{"formula": "a single Ru adatom on W(110) with Ta in a quarter of its top layer", "xc": "RPBE", "remark": "not checked against measurements; the added element's arrangement is assumed", "hopping diffusion barrier E_hop along the lowest-barrier direction [eV]": 1.122}
{"formula": "zinc-blende indium monophosphide", "sg": "F-43m, cubic", "case": "Au dopant on an In site, charge -2, defect conc. 1E20 cm-3, w/o free-carrier scattering", "xc": "HSE06 (partly with r²SCAN force constants) + T-matrix and Boltzmann transport", "remark": "the same calculation in r2SCAN missed its lab check on dopants that give free carriers; the defect's scattering is probably a little low", "κ_L reduction at 300 K [%]": 66, "thermal resistivity increment ΔW (300 K) [m K/kW]": 27}
{"formula": "amorphous HfO2 with 6.7 OH per 100 Å² of surface", "case": "reaction O-[C3H9Si]* + Hf(MeCp)2Me(OMe) → O-Hf(MeCp)2(OMe)* + [C3H9Si]Me (Hf(MeCp)2Me(OMe) = methoxo(methyl)bis(methylcyclopentadienyl)hafnium) at a full inhibitor layer of (dimethylamino)trimethylsilane (bound by SiMe3(NMe2) + H* → SiC3H9* + C2H7N; 2.5 per nm²), surface cell area 1.19 nm²", "xc": "HSE06-D3(BJ)//r²SCAN+rVV10", "remark": "not checked against measurements; one patch of a glass that a learned potential made", "final-state energy with products adsorbed, relative to reactants at infinite separation [eV]": -0.53, "reaction energy including product desorption, relative to the separated reactants [eV]": -0.48}
{"formula": "Mo", "sg": "Im-3m", "case": "Rh migration by the vacancy mechanism, on Mo's site, paired with a vacancy of Mo", "xc": "PBEsol on r²SCAN geometries", "remark": "the same calculation in r2SCAN missed its lab check on differences between solutes", "Q with thermal equilibrium vacancies [eV]": 3.67, "Q at fixed vacancy concentration [eV]": 0.68}